First-principles data

zinc-blende GaP (F-43m), Pd on Ga's site, charge 0, spin 3/2, about Td symmetry, nucleus: P with 4 Ga at 2.36 to 2.37 Å, 5.94 Å from the atom with the most spin, mean of 12 alike / PBEsol on HSE06 geometries (remark: the ground state is unsure; the isotropic part lacks core polarization; in a test radical the isotropic part was over 25% off the all-electron value) / isotropic ³¹P hyperfine coupling constant: 15.4 MHz / dipolar ³¹P hyperfine coupling T (A∥ = A_iso + 2T): 4.24 MHz
cubic indium phosphide (F-43m), vacancy–silicon defect pair (VP–SiIn), charge +1, spin 1/2, about Cs symmetry, nucleus: P with 4 In at 2.54 to 2.59 Å, 6.62 Å from the atom with the most spin, mean of 2 alike / HSE06 (remark: the isotropic part lacks core polarization) / isotropic ³¹P hyperfine coupling constant: 47.7 MHz / dipolar ³¹P hyperfine coupling T (A∥ = A_iso + 2T): 5.45 MHz
wurtzite gallium nitride (P6_3mc), phosphorus–lithium defect pair (PN–LiGa), charge +1, spin 1/2, about C1 symmetry, nucleus: P with 1 N at 1.75 Å, 1 Li at 2.28 Å and 2 Ga at 2.32 to 2.33 Å, part of the defect and with the most spin / HSE06 (remark: this charge is never the stable one; the isotropic part lacks core polarization) / isotropic ³¹P hyperfine coupling constant: 299 MHz / dipolar ³¹P hyperfine coupling T (A∥ = A_iso + 2T): 189 MHz